Relaxed structures from a DFT study of a C dangling bond (backed by three Si) near the interface of SiO2 on the polar faces of 4H-SiC

They can include metastable forms and reference structures, such as a clean host or a free molecule. Learned potentials proposed many of the starting structures, and made any amorphous part.

A reaction's end (C91H9O63Si120, charge +1), relaxed in r2SCAN:
283
Lattice="11.0972 0 0 -0.4268 11.089 0 -0.8096 0.6209 25.9901" pbc="T T T"
H 2.661 2.362 0.023
C 4.069 4.648 0.496
C 4.941 1.636 0.647
C 1.716 2.307 0.613
C 3.172 7.625 0.616
C 7.96 1.036 0.725
C 0.977 5.306 0.71
C 6.159 6.87 0.688
C 8.269 9.021 0.691
C 10.828 0.089 0.757
C 10.009 3.048 0.784
C 7.037 3.891 0.772
C 9.185 6.066 0.806
C 0.182 8.287 0.794
C 5.299 9.821 0.772
C 2.319 10.554 0.752
Si 2.75 5.868 1.172
Si 3.817 2.976 1.288
Si 5.764 5.15 1.296
Si 7.855 7.321 1.348
Si 4.876 8.089 1.328
Si 1.894 8.808 1.341
Si 7.031 10.315 1.265
Si 1.424 0.592 1.379
Si 6.623 2.176 1.357
Si 0.58 3.617 1.388
Si 8.739 4.321 1.392
Si -0.228 6.588 1.431
Si 9.969 9.482 1.375
Si 4.03 11.034 1.368
Si 9.628 1.358 1.494
C 3.6 2.895 3.139
C 2.75 5.845 3.118
C 1.462 0.664 3.245
C 6.594 2.15 3.233
C 0.621 3.604 3.249
C 5.729 5.112 3.189
C 7.873 7.317 3.228
C 4.877 8.072 3.209
C 1.903 8.803 3.225
C 7.032 10.31 3.183
C 4.033 11.034 3.237
C 9.598 1.384 3.324
C 8.734 4.355 3.259
C -0.222 6.569 3.282
C 9.995 9.515 3.254
Si 5.323 3.391 3.848
Si 2.33 4.139 3.823
Si 4.448 6.345 3.826
Si 6.591 8.569 3.837
Si 6.172 0.424 3.864
Si 3.177 1.16 3.853
Si 0.203 1.89 3.919
Si 8.301 2.632 3.896
Si 10.441 4.845 3.893
Si 7.441 5.596 3.86
Si 1.493 7.073 3.854
Si 9.579 7.8 3.891
Si 3.605 9.301 3.868
Si 0.612 10.016 3.882
Si 8.723 10.745 3.9
C 6.168 0.415 5.75
C 3.18 1.173 5.748
C 5.306 3.378 5.736
C 2.342 4.124 5.724
C 7.44 5.594 5.744
C 4.452 6.343 5.724
C 1.492 7.072 5.744
C 6.589 8.564 5.733
C 0.199 1.896 5.787
C 8.295 2.63 5.769
C 10.443 4.846 5.765
C 9.583 7.804 5.768
C 3.606 9.302 5.756
C 0.619 10.028 5.77
C 8.722 10.753 5.776
Si 1.478 0.667 6.407
Si 9.576 1.392 6.392
Si 6.584 2.134 6.382
Si 3.608 2.89 6.39
Si 0.637 3.626 6.386
Si 8.726 4.359 6.38
Si 5.727 5.112 6.366
Si 2.761 5.845 6.387
Si -0.218 6.577 6.378
Si 7.863 7.326 6.37
Si 4.884 8.067 6.377
Si 1.906 8.797 6.395
Si 10.008 9.529 6.404
Si 7.014 10.275 6.401
Si 4.035 11.024 6.393
C 8.73 4.358 8.25
C 5.724 5.111 8.243
C -0.214 6.581 8.249
C 7.86 7.333 8.24
C 1.478 0.671 8.29
C 9.576 1.392 8.259
C 6.579 2.128 8.259
C 3.611 2.886 8.282
C 0.643 3.628 8.258
C 2.758 5.841 8.279
C 4.885 8.064 8.266
C 1.905 8.797 8.28
C 10.01 9.535 8.283
C 7.013 10.28 8.287
C 4.032 11.022 8.285
Si 6.992 3.859 8.846
Si 9.161 6.115 8.837
Si 7.873 0.918 8.924
Si 4.881 1.652 8.946
Si 1.908 2.401 8.932
Si 10.038 3.107 8.859
Si 4.032 4.609 8.925
Si 1.051 5.347 8.919
Si 6.163 6.832 8.897
Si 3.187 7.566 8.924
Si 0.196 8.301 8.91
Si 8.295 9.046 8.913
Si 5.307 9.784 8.929
Si 2.33 10.523 8.923
Si -0.666 11.266 8.916
C 10.05 3.096 10.717
C 6.983 3.85 10.694
C 9.16 6.12 10.683
C 7.877 0.924 10.83
C 1.906 2.41 10.834
C 4.036 4.61 10.828
C 1.05 5.344 10.826
C 6.164 6.83 10.791
C 3.191 7.568 10.827
C 0.192 8.296 10.797
C 8.294 9.046 10.804
C 5.308 9.785 10.83
C 2.325 10.525 10.808
C -0.669 11.275 10.805
C 4.878 1.651 10.871
Si 8.731 4.356 11.117
Si 1.471 0.676 11.421
Si 5.769 5.093 11.403
Si -0.259 6.562 11.412
Si 7.88 7.3 11.403
Si 1.895 8.8 11.431
Si 10.012 9.544 11.41
Si 9.585 1.427 11.465
Si 6.604 2.165 11.462
Si 3.599 2.902 11.51
Si 0.602 3.623 11.469
Si 2.763 5.844 11.467
Si 4.9 8.061 11.476
Si 7.018 10.28 11.453
Si 4.02 10.999 11.489
C 8.737 4.34 12.84
C 1.475 0.678 13.276
C 5.813 5.081 13.282
C -0.287 6.535 13.312
C 7.899 7.272 13.298
C 1.876 8.797 13.304
C 10.015 9.56 13.278
C 7.019 10.28 13.34
C 9.583 1.454 13.441
C 6.618 2.177 13.393
C 0.563 3.627 13.42
C 2.781 5.859 13.371
C 4.918 8.055 13.417
C 4.018 10.98 13.408
C 3.581 2.921 13.47
Si 7.634 5.439 13.815
Si 8.353 2.88 13.898
Si 10.193 4.794 13.869
Si 4.552 6.298 13.938
Si 1.419 7.074 13.912
Si 9.594 7.816 13.866
Si 0.617 10.046 13.901
Si 8.727 10.779 13.945
Si 6.166 0.428 13.977
Si 3.163 1.148 13.974
Si 0.224 1.875 14.007
Si 5.346 3.412 13.976
Si 6.66 8.528 13.98
Si 3.555 9.216 14.045
Si 2.245 4.195 14.056
C 8.717 4.407 15.165
H 1.257 7.149 15.359
O 9.537 7.951 15.496
O 0.672 10.215 15.547
O 6.05 0.434 15.592
O 2.96 1.03 15.606
O 5.507 3.621 15.608
O 4.788 6.161 15.568
O 6.987 8.568 15.613
O 8.733 10.525 15.578
O 0.43 1.662 15.668
O 1.992 4.478 15.674
O 3.325 8.94 15.661
Si 8.486 9.014 16.149
Si 1.534 0.548 16.235
H 8.697 4.448 16.251
Si 5.183 4.91 16.536
H 10.4 1.745 17.105
Si 2.397 5.129 17.112
O 2.439 6.745 17.11
Si 3.079 8.24 17.121
Si 6.219 0.745 17.154
O 7.443 1.787 17.318
O 3.878 4.564 17.426
O 6.275 5.277 17.665
O 8.756 8.967 17.717
O 4.883 1.447 17.765
O 4.544 8.172 17.791
O 1.227 11.509 17.836
O 6.084 10.403 17.872
O 10.011 1.525 17.964
O 2.094 9.105 18.074
O 1.497 4.574 18.341
Si 8.602 2.157 18.383
O 8.727 3.778 18.518
Si 5.581 9.061 18.637
O 8.956 6.485 18.705
Si 8.392 7.989 18.946
Si 1.48 10.325 18.942
O 6.78 8.061 19.054
Si 4.558 2.212 19.16
O 2.994 2.594 19.298
Si 5.883 5.038 19.261
O 5.49 3.482 19.43
Si 8.703 5.079 19.484
O 0.063 10.018 19.648
Si 1.881 3.695 19.66
H 4.833 5.933 19.737
O 8.151 1.464 19.78
O 4.853 9.55 19.983
O 7.231 5.231 20.142
O 0.528 2.99 20.212
O 2.501 10.666 20.178
O 4.968 1.161 20.314
O 9.046 8.588 20.287
O 9.8 4.869 20.649
Si 4.056 10.758 20.669
Si 10.089 9.699 20.811
O 2.431 4.647 20.889
Si 8.668 1.171 21.273
Si -0.522 3.602 21.297
O 9.255 10.994 21.312
O 9.518 2.477 21.746
O 1.055 6.708 21.756
O -0.229 9.043 22.078
O 7.354 0.926 22.216
Si 1.642 5.251 22.17
O 4.517 10.65 22.228
O 0.4 4.227 22.507
Si 0.193 7.651 22.747
Si 5.624 11.508 23.052
O 9.964 6.808 23.198
O 2.525 5.511 23.515
O 5.219 1.557 23.825
O 1.136 7.925 24.048
O 8.823 4.468 24.1
O 4.12 3.703 24.231
O 9.769 2.04 24.337
O 5.092 5.992 24.305
O 3.934 8.178 24.262
O 6.681 8.245 24.266
O 2.395 10.124 24.327
O 8.707 10.372 24.322
O 6.157 10.654 24.31
O -0.002 11.25 24.333
O 2.614 1.605 24.405
Si 9.588 5.886 24.458
Si 3.692 5.186 24.58
Si 4.093 2.203 24.737
Si 5.325 7.52 24.806
Si 2.44 8.564 24.753
Si 7.313 9.668 24.826
Si 1.498 11.315 24.898
Si 9.623 11.618 24.878
Si 8.781 3.131 25.039
O 7.432 2.151 25.32
O -0.094 5.655 25.278
O 8.553 6.772 25.351
H 0.391 2.916 25.624
H 6.258 4.499 25.668
H -0.648 8.859 25.689
H 4.458 10.451 25.669

A reaction's end (C91H9O63Si120, charge +1), relaxed in r2SCAN:
283
Lattice="11.0972 0 0 -0.4268 11.089 0 -0.8096 0.6209 25.9901" pbc="T T T"
C 4.058 4.621 0.497
C 4.942 1.638 0.632
C 3.175 7.603 0.623
C 10.806 0.104 0.747
C 7.952 1.037 0.719
C 1.875 2.387 0.734
C 0.97 5.3 0.716
C 6.157 6.855 0.687
C 8.282 9.015 0.684
C 10.007 3.049 0.775
C 7.033 3.89 0.763
C 9.18 6.063 0.801
C 0.175 8.277 0.787
C 5.338 9.785 0.755
C 2.316 10.533 0.811
Si 3.623 2.896 1.232
Si 2.753 5.833 1.171
Si 6.607 2.184 1.345
Si 5.737 5.124 1.287
Si 7.852 7.312 1.344
Si 4.884 8.064 1.331
Si 1.882 8.736 1.349
Si 7.06 10.31 1.265
Si 4.175 11.051 1.346
Si 1.328 0.733 1.36
Si 0.591 3.59 1.381
Si 8.734 4.319 1.383
Si -0.234 6.573 1.432
Si 9.975 9.482 1.373
Si 9.604 1.377 1.496
H 2.38 10.901 1.853
C 2.749 5.838 3.12
C 1.458 0.671 3.233
C 6.595 2.151 3.226
C 3.618 2.898 3.151
C 5.727 5.109 3.185
C 7.874 7.316 3.224
C 4.88 8.066 3.208
C 1.903 8.8 3.223
C 9.996 9.516 3.248
C 7.036 10.309 3.181
C 4.043 11.033 3.216
C 9.596 1.387 3.324
C 0.615 3.609 3.254
C 8.733 4.355 3.253
C -0.223 6.569 3.281
Si 5.311 3.388 3.841
Si 2.337 4.125 3.823
Si 4.448 6.335 3.824
Si 6.594 8.566 3.836
Si 6.183 0.431 3.865
Si 3.188 1.191 3.855
Si 0.199 1.903 3.925
Si 8.296 2.636 3.893
Si 10.44 4.844 3.893
Si 7.436 5.592 3.853
Si 1.493 7.062 3.857
Si 9.578 7.798 3.888
Si 3.613 9.295 3.863
Si 0.607 10.019 3.877
Si 8.725 10.748 3.899
C 6.169 0.416 5.747
C 3.182 1.169 5.746
C 5.311 3.379 5.736
C 2.341 4.123 5.728
C 7.44 5.594 5.74
C 4.452 6.341 5.723
C 1.492 7.071 5.744
C 6.589 8.564 5.73
C 3.607 9.303 5.749
C 0.199 1.896 5.789
C 8.295 2.631 5.767
C 10.441 4.848 5.766
C 9.583 7.806 5.765
C 0.62 10.029 5.763
C 8.723 10.753 5.773
Si 1.479 0.667 6.405
Si 9.576 1.394 6.391
Si 6.584 2.138 6.382
Si 3.612 2.893 6.388
Si 0.638 3.629 6.386
Si 8.726 4.361 6.378
Si 5.729 5.11 6.364
Si 2.762 5.842 6.386
Si -0.219 6.577 6.377
Si 7.863 7.325 6.367
Si 4.885 8.064 6.373
Si 1.906 8.796 6.391
Si 10.008 9.53 6.402
Si 7.015 10.275 6.399
Si 4.037 11.023 6.391
C 8.729 4.359 8.249
C 5.725 5.112 8.242
C -0.214 6.582 8.247
C 7.861 7.333 8.237
C 1.478 0.671 8.288
C 9.576 1.392 8.257
C 6.58 2.128 8.259
C 3.612 2.885 8.281
C 0.643 3.629 8.258
C 2.758 5.842 8.278
C 4.885 8.065 8.263
C 1.906 8.798 8.275
C 10.011 9.536 8.28
C 7.013 10.281 8.285
C 4.033 11.022 8.282
Si 6.991 3.859 8.845
Si 9.161 6.115 8.835
Si 7.873 0.919 8.922
Si 4.881 1.653 8.944
Si 1.908 2.402 8.93
Si 10.037 3.108 8.858
Si 4.032 4.609 8.923
Si 1.051 5.348 8.918
Si 6.163 6.832 8.895
Si 3.187 7.567 8.922
Si 0.196 8.302 8.908
Si 8.295 9.047 8.91
Si 5.307 9.785 8.926
Si 2.33 10.524 8.92
Si -0.665 11.267 8.914
C 10.049 3.097 10.716
C 6.983 3.85 10.693
C 9.16 6.121 10.681
C 7.876 0.924 10.829
C 1.905 2.411 10.832
C 4.036 4.611 10.827
C 1.049 5.345 10.824
C 6.164 6.832 10.789
C 3.191 7.569 10.824
C 0.192 8.297 10.794
C 8.294 9.047 10.801
C 5.307 9.785 10.827
C 2.325 10.526 10.805
C -0.67 11.276 10.802
C 4.878 1.652 10.869
Si 8.73 4.357 11.115
Si 1.47 0.677 11.418
Si 5.769 5.094 11.401
Si -0.26 6.563 11.409
Si 7.879 7.301 11.401
Si 1.894 8.801 11.428
Si 10.012 9.545 11.408
Si 9.585 1.428 11.463
Si 6.604 2.165 11.461
Si 3.599 2.903 11.508
Si 0.602 3.624 11.466
Si 2.762 5.846 11.465
Si 4.899 8.062 11.473
Si 7.018 10.281 11.45
Si 4.019 10.999 11.486
C 8.736 4.341 12.838
C 1.474 0.679 13.273
C 5.812 5.082 13.28
C -0.288 6.536 13.31
C 7.898 7.273 13.296
C 1.875 8.798 13.301
C 10.014 9.561 13.275
C 7.018 10.282 13.337
C 9.582 1.455 13.438
C 6.617 2.178 13.392
C 0.562 3.628 13.418
C 2.78 5.861 13.369
C 4.916 8.056 13.415
C 4.017 10.982 13.405
C 3.58 2.922 13.468
Si 7.633 5.44 13.813
Si 8.353 2.881 13.896
Si 10.193 4.795 13.866
Si 4.551 6.3 13.936
Si 1.418 7.075 13.91
Si 9.593 7.818 13.863
Si 0.616 10.047 13.898
Si 8.726 10.781 13.942
Si 6.165 0.429 13.974
Si 3.162 1.149 13.971
Si 0.223 1.876 14.003
Si 5.345 3.414 13.974
Si 6.659 8.529 13.978
Si 3.553 9.217 14.042
Si 2.244 4.197 14.054
C 8.716 4.41 15.163
H 1.258 7.15 15.356
O 9.535 7.954 15.494
O 0.67 10.217 15.544
O 6.044 0.434 15.59
O 2.959 1.032 15.603
O 5.506 3.623 15.606
O 4.786 6.162 15.566
O 6.985 8.571 15.611
O 8.731 10.528 15.575
O 0.428 1.664 15.665
O 1.99 4.48 15.671
O 3.323 8.942 15.659
Si 8.484 9.018 16.145
Si 1.532 0.551 16.231
H 8.697 4.451 16.249
Si 5.18 4.912 16.534
H 10.396 1.747 17.103
Si 2.394 5.131 17.11
O 2.438 6.747 17.108
Si 3.076 8.243 17.119
Si 6.214 0.749 17.151
O 7.438 1.792 17.309
O 3.875 4.564 17.424
O 6.272 5.279 17.663
O 8.753 8.973 17.714
O 4.879 1.451 17.763
O 4.54 8.178 17.789
O 1.226 11.513 17.833
O 6.08 10.408 17.871
O 10.005 1.528 17.96
O 2.088 9.107 18.071
O 1.494 4.578 18.338
Si 8.595 2.16 18.376
O 8.721 3.781 18.513
Si 5.577 9.066 18.635
O 8.95 6.49 18.696
Si 8.387 7.993 18.941
Si 1.475 10.329 18.938
O 6.776 8.066 19.051
Si 4.554 2.216 19.158
O 2.99 2.599 19.298
Si 5.879 5.041 19.259
O 5.488 3.484 19.428
Si 8.698 5.085 19.476
O 0.056 10.024 19.641
Si 1.876 3.7 19.659
H 4.828 5.936 19.734
O 8.14 1.465 19.77
O 4.85 9.554 19.982
O 7.227 5.236 20.138
O 0.522 2.994 20.208
O 2.495 10.667 20.176
O 4.963 1.164 20.312
O 9.042 8.591 20.283
O 9.798 4.879 20.639
Si 4.05 10.761 20.667
Si 10.082 9.707 20.803
O 2.423 4.652 20.888
Si 8.657 1.177 21.264
Si -0.53 3.61 21.289
O 9.246 11.001 21.306
O 9.505 2.486 21.732
O 1.055 6.717 21.756
O -0.233 9.056 22.073
O 7.344 0.932 22.208
Si 1.634 5.255 22.172
O 4.505 10.653 22.227
O 0.388 4.234 22.5
Si 0.194 7.665 22.742
Si 5.618 11.51 23.048
O 9.97 6.822 23.203
O 2.507 5.51 23.52
O 5.208 1.548 23.83
O 1.145 7.968 24.032
O 8.833 4.47 24.096
O 4.133 3.713 24.212
O 9.773 2.039 24.313
O 5.061 6.005 24.298
O 3.938 8.217 24.266
O 6.679 8.241 24.267
O 8.714 10.37 24.317
O 6.165 10.651 24.297
O 2.607 1.633 24.399
O 2.401 10.157 24.449
O 0.005 11.239 24.402
Si 9.594 5.889 24.458
Si 3.67 5.182 24.595
Si 4.094 2.223 24.737
Si 5.317 7.521 24.807
Si 2.443 8.568 24.772
Si 7.317 9.663 24.817
Si 1.502 11.376 24.921
Si 9.606 11.629 24.875
Si 8.796 3.13 25.032
O 7.448 2.137 25.314
O -0.09 5.67 25.278
O 8.553 6.772 25.347
H 0.974 3.046 25.631
H 6.254 4.5 25.658
H -0.652 8.843 25.682
H 4.507 10.424 25.654

A reaction's end (C91H9O63Si120, charge +1), relaxed in r2SCAN:
283
Lattice="11.0972 0 0 -0.4268 11.089 0 -0.8096 0.6209 25.9901" pbc="T T T"
C 4.065 4.644 0.487
C 4.93 1.648 0.636
C 1.016 5.536 0.604
C 3.198 7.67 0.609
C 7.944 1.041 0.722
C 1.898 2.361 0.737
C 6.159 6.872 0.686
C 8.274 9.036 0.693
C 2.331 10.567 0.74
C 10.843 0.128 0.754
C 9.98 3.035 0.775
C 7.039 3.897 0.763
C 9.192 6.079 0.799
C 0.182 8.363 0.784
C 5.308 9.834 0.771
Si 2.826 5.918 1.137
Si 3.638 2.909 1.23
Si 6.591 2.184 1.343
Si 5.746 5.139 1.285
Si 7.848 7.332 1.344
Si 4.894 8.109 1.326
Si 1.908 8.838 1.336
Si 7.029 10.322 1.267
Si 1.463 0.62 1.381
Si 8.73 4.336 1.392
Si -0.258 6.697 1.411
Si 9.968 9.528 1.377
Si 4.041 11.056 1.357
Si 9.6 1.333 1.5
Si 0.524 3.27 1.461
H 0.875 4.83 1.482
C 3.618 2.895 3.149
C 2.744 5.842 3.091
C 6.592 2.151 3.226
C 5.727 5.111 3.182
C 7.875 7.318 3.224
C 4.878 8.074 3.206
C 1.907 8.807 3.22
C 7.03 10.31 3.185
C 4.034 11.037 3.233
C 1.466 0.658 3.255
C 9.592 1.377 3.329
C 0.606 3.571 3.271
C 8.731 4.355 3.253
C -0.216 6.572 3.257
C 9.996 9.521 3.254
Si 5.31 3.387 3.84
Si 2.349 4.12 3.812
Si 4.449 6.342 3.816
Si 1.5 7.075 3.841
Si 6.59 8.57 3.837
Si 6.169 0.428 3.861
Si 3.186 1.174 3.858
Si 8.291 2.63 3.893
Si 10.432 4.845 3.883
Si 7.433 5.597 3.854
Si 9.578 7.803 3.887
Si 3.609 9.308 3.864
Si 0.618 10.015 3.884
Si 8.716 10.741 3.907
Si 0.196 1.854 3.952
C 6.168 0.416 5.749
C 5.31 3.379 5.735
C 2.339 4.123 5.717
C 7.44 5.594 5.739
C 4.45 6.341 5.716
C 1.492 7.071 5.733
C 6.589 8.563 5.731
C 3.181 1.171 5.754
C 0.196 1.887 5.805
C 8.295 2.63 5.766
C 10.443 4.848 5.754
C 9.585 7.803 5.762
C 3.606 9.302 5.753
C 0.62 10.025 5.771
C 8.721 10.75 5.78
Si 1.483 0.661 6.414
Si 9.57 1.39 6.399
Si 6.582 2.136 6.382
Si 3.611 2.891 6.386
Si 0.638 3.627 6.383
Si 8.725 4.36 6.374
Si 5.727 5.109 6.362
Si 2.76 5.843 6.38
Si -0.215 6.577 6.372
Si 7.863 7.325 6.366
Si 4.883 8.065 6.372
Si 1.908 8.795 6.392
Si 10.009 9.528 6.405
Si 7.011 10.275 6.402
Si 4.036 11.024 6.394
C 8.731 4.358 8.245
C 5.725 5.111 8.24
C -0.213 6.581 8.243
C 7.862 7.332 8.237
C 1.478 0.668 8.294
C 9.574 1.39 8.262
C 6.579 2.127 8.259
C 3.611 2.886 8.281
C 0.643 3.628 8.255
C 2.758 5.84 8.274
C 4.885 8.063 8.263
C 1.906 8.795 8.277
C 10.01 9.534 8.283
C 7.012 10.279 8.288
C 4.033 11.02 8.285
Si 6.991 3.858 8.843
Si 9.162 6.114 8.833
Si 7.871 0.917 8.925
Si 4.881 1.652 8.944
Si 1.909 2.401 8.93
Si 10.038 3.107 8.858
Si 4.032 4.609 8.922
Si 1.052 5.346 8.916
Si 6.163 6.831 8.895
Si 3.188 7.564 8.921
Si 0.197 8.3 8.908
Si 8.295 9.045 8.912
Si 5.307 9.783 8.928
Si 2.331 10.521 8.923
Si -0.666 11.265 8.917
C 10.05 3.096 10.716
C 6.984 3.849 10.691
C 9.161 6.12 10.679
C 7.876 0.922 10.831
C 1.906 2.41 10.833
C 4.037 4.609 10.826
C 1.05 5.343 10.823
C 6.165 6.83 10.789
C 3.192 7.567 10.825
C 0.192 8.295 10.795
C 8.294 9.045 10.803
C 5.308 9.783 10.829
C 2.326 10.523 10.807
C -0.669 11.274 10.805
C 4.878 1.651 10.87
Si 8.731 4.355 11.115
Si 1.471 0.675 11.42
Si 5.77 5.093 11.4
Si -0.259 6.561 11.409
Si 7.88 7.299 11.401
Si 1.895 8.798 11.43
Si 10.012 9.542 11.409
Si 9.585 1.426 11.464
Si 6.604 2.164 11.461
Si 3.6 2.901 11.509
Si 0.603 3.622 11.467
Si 2.763 5.844 11.465
Si 4.9 8.06 11.474
Si 7.019 10.279 11.452
Si 4.021 10.998 11.489
C 8.737 4.339 12.838
C 1.476 0.677 13.275
C 5.814 5.08 13.279
C -0.287 6.534 13.31
C 7.899 7.271 13.297
C 1.877 8.796 13.303
C 10.015 9.559 13.277
C 7.019 10.279 13.339
C 9.583 1.453 13.44
C 6.618 2.176 13.391
C 0.564 3.626 13.418
C 2.782 5.858 13.369
C 4.918 8.054 13.416
C 4.019 10.98 13.408
C 3.582 2.92 13.469
Si 7.634 5.438 13.814
Si 8.354 2.879 13.896
Si 10.194 4.793 13.866
Si 4.553 6.298 13.937
Si 1.42 7.072 13.91
Si 9.595 7.815 13.864
Si 0.617 10.045 13.899
Si 8.728 10.778 13.944
Si 6.167 0.428 13.975
Si 3.163 1.147 13.973
Si 0.225 1.874 14.005
Si 5.346 3.412 13.974
Si 6.661 8.527 13.979
Si 3.555 9.215 14.044
Si 2.246 4.195 14.054
C 8.717 4.407 15.163
H 1.259 7.146 15.357
O 9.537 7.95 15.495
O 0.671 10.213 15.546
O 6.053 0.434 15.591
O 2.959 1.028 15.605
O 5.509 3.621 15.606
O 4.789 6.161 15.566
O 6.988 8.568 15.613
O 8.734 10.525 15.576
O 0.43 1.661 15.666
O 1.993 4.478 15.671
O 3.325 8.94 15.661
Si 8.487 9.014 16.148
Si 1.533 0.547 16.234
H 8.697 4.448 16.249
Si 5.184 4.91 16.534
H 10.402 1.748 17.101
Si 2.398 5.13 17.109
O 2.441 6.746 17.108
Si 3.08 8.242 17.121
Si 6.221 0.747 17.152
O 7.446 1.787 17.317
O 3.878 4.564 17.424
O 6.276 5.278 17.663
O 8.759 8.969 17.716
O 4.885 1.453 17.758
O 4.545 8.174 17.79
O 1.225 11.506 17.836
O 6.083 10.405 17.872
O 10.014 1.527 17.96
O 2.094 9.104 18.075
O 1.497 4.575 18.336
Si 8.604 2.155 18.382
O 8.728 3.776 18.52
Si 5.581 9.063 18.637
O 8.956 6.487 18.702
Si 8.394 7.991 18.946
Si 1.48 10.326 18.944
O 6.782 8.065 19.054
Si 4.559 2.214 19.155
O 2.994 2.592 19.292
Si 5.883 5.04 19.26
O 5.488 3.485 19.429
Si 8.703 5.081 19.481
Si 1.883 3.695 19.654
H 4.835 5.938 19.734
O 0.066 10.017 19.657
O 8.156 1.456 19.777
O 4.853 9.549 19.983
O 7.231 5.233 20.141
O 0.528 2.993 20.207
O 2.504 10.669 20.177
O 4.973 1.162 20.306
O 9.05 8.588 20.288
O 9.801 4.876 20.646
Si 4.058 10.761 20.668
Si 10.091 9.699 20.818
O 2.435 4.647 20.882
Si 8.668 1.172 21.273
Si -0.52 3.607 21.29
O 9.255 10.993 21.321
O 9.517 2.483 21.736
O 1.073 6.715 21.754
O -0.23 9.038 22.089
O 7.354 0.937 22.218
Si 1.65 5.25 22.166
O 4.519 10.657 22.225
O 0.4 4.234 22.5
Si 0.216 7.652 22.752
Si 5.621 11.519 23.054
O 10.004 6.789 23.221
O 2.522 5.509 23.513
O 5.216 1.56 23.833
O 8.832 4.463 24.117
O 1.149 7.917 24.066
O 4.136 3.711 24.218
O 9.767 2.035 24.313
O 5.087 6.002 24.299
O 3.948 8.2 24.252
O 6.693 8.246 24.274
O 2.392 10.137 24.307
O 8.713 10.376 24.329
O 6.16 10.655 24.303
O 0.002 11.247 24.331
O 2.613 1.612 24.366
Si 9.589 5.877 24.466
Si 3.689 5.184 24.585
Si 4.079 2.214 24.737
Si 2.458 8.586 24.745
Si 5.328 7.525 24.804
Si 7.316 9.677 24.825
Si 1.505 11.335 24.884
Si 9.632 11.625 24.874
Si 8.78 3.104 25.025
O 7.433 2.136 25.315
O 8.573 6.789 25.345
O -0.12 5.587 25.353
H 0.97 2.986 25.637
H 6.257 4.506 25.658
H -0.651 8.929 25.679
H 4.47 10.463 25.669
